Simulation summary

Task: estimate the r2SCAN+rVV10 result for bis(cyclopentadienyl)dimethylhafnium adsorbed on Cu2O(100) with 5.6 bridging OH per nm² (a model of copper's native oxide) (1.43 nm² cell).
Answer: shortest distance from the molecule's Hf to the surface's H 2.99 Å and net Bader charge of the adsorbed molecule -0.01 e

Q: What does r2SCAN+rVV10 give for HfCl4 adsorbed on 4H-SiC(0001) surface with each outermost Si atom capped by a single H (0.98 nm² of surface per supercell) (remark: on the hexagonally stacked one of this polytype's two terraces)?
A: The shortest distance from the molecule's Hf to the surface's H is 3.38 Å and the net Bader charge of the adsorbed molecule is -0.01 e.

Q: What does r2SCAN+rVV10 give for HfCl4 adsorbed on a full inhibitor layer of (dimethylamino)trimethylsilane (bound by SiMe3(NMe2) + H* → SiC3H9* + C2H7N; 0.7 per nm²) on methylated amorphous SiO<sub>2</sub> with 2.8 × 10¹⁴ Si-CH<sub>3</sub>/cm² and 1.4 × 10¹⁴ OH/cm² (SiOCH model) (1.45 nm² of surface per supercell) (remark: one patch of a glass that a learned potential made; the slab may have a lower form)?
A: The shortest distance from the molecule's Hf to the surface's H is 3.14 Å, the height of the precursor's Hf above the undisturbed layer's top heavy atom is -0.6 Å and the net Bader charge of the adsorbed molecule is 0.01 e.